First-principles data

crystal	symmetry	system	functional	result	lab value
tetragonal barium orthotitanate (Ba2TiO4)	I4/mmm, No. 139	-	hybrid DFT (HSE06)	magnetization M 0.00 Bohr magnetons per atom	-
monoclinic CaCl3Li	C2/c, No. 15	-	DFT (r2SCAN)	ρ_calc 2.03 g cm⁻³; energy above the convex hull of competing phases 21 meV/atom; crystal binding energy relative to isolated atoms 3.96 eV/atom	-
hexagonal CoIr2Sn3Zr3	P-62m, No. 189	-	DFT (r2SCAN)	ρ_calc 10.67 g cm⁻³; energy above the convex hull of competing phases 13 meV/atom; crystal binding energy relative to isolated atoms 5.79 eV/atom; D(E_F) 0.15 per eV per atom	-
orthorhombic AgCdS4Ta	I222, No. 23	-	r²SCAN+rVV10	volume per atom 24.9 Å^3/atom	-
cubic BaNaO6Si2	Fm-3m, No. 225	-	r²SCAN, harmonic	lowest zone-center optical phonon frequency from r2SCAN (imaginary modes shown as negative) 182 cm^-1; maximum Γ-point phonon frequency ω_max (r²SCAN, no non-analytic term correction) 770 cm^-1; r2SCAN frequency of the softest cell-doubling mode (imaginary shown as negative) 117 cm^-1; frequency of the most unstable phonon mode from r2SCAN (negative, or 0 if all modes are stable) 0 cm^-1; maximum phonon wavenumber at the r2SCAN level 770 cm^-1; average phonon frequency (r2SCAN) 350 cm^-1	-
orthorhombic CaSeTe2Y2	Immm, No. 71	-	r²SCAN+rVV10	enthalpy of formation -1.80 eV/atom	-
orthorhombic Au2CsKS2	Amm2, No. 38	-	G0W0@r²SCAN (with r²SCAN's spin-orbit coupling added)	minimum vertical band gap from one-shot GW with spin-orbit coupling 3.57 eV; theoretical difference between the direct and fundamental band gaps (G0W0+SOC) 0.30 eV	-
trigonal Ba2PdTl	P-3m1, No. 164	-	DFT (r2SCAN)	enthalpy of formation -0.46 eV/atom	-
orthorhombic N2OSrU	Imma, No. 74	-	DFT (r2SCAN)	ρ_calc 8.09 g cm⁻³; energy above the convex hull of competing phases 7 meV/atom; crystal binding energy relative to isolated atoms 6.05 eV/atom	-
pyrite-type PtBi2	Pa-3	-	anisotropic Eliashberg theory in PBEsol	superconducting transition temperature from anisotropic Eliashberg theory 0.0 K	superconducting temperature 0.15 K (β)
chalcopyrite copper aluminum disulfide	I-42d, No. 122	temperature: 300, mass of: Al, mass: 69.7	Boltzmann equation in r²SCAN, with Al's mass set to 69.7	κ_l,avg (300 K, BTE, r2SCAN, mass of one element modified) 9.77 W/m-K; lattice thermal conductivity along the most conductive direction at 300 K (BTE, r2SCAN, atomic mass of one element changed) 10.24 W/m-K; lattice thermal conductivity along the least conductive direction at 300 K (BTE, r2SCAN, one element's atomic mass modified) 9.53 W/m-K; ratio of κ_ph along the most conductive direction to that along the least conductive at 300 K with one element assigned a different mass (Boltzmann transport, r²SCAN meta-GGA) 1.07; κ_lat (avg., isotopically pure, 300 K, r2SCAN-BTE, mass of one element modified) 9.81 W/m-K; mean relative phonon linewidth at 300 K (BTE, r2SCAN, one element's mass changed) 3.2 %	-
trigonal C2NbS4Ta3	P3m1, No. 156	-	optB86b-vdW	volume per atom 15.9 Å^3/atom	-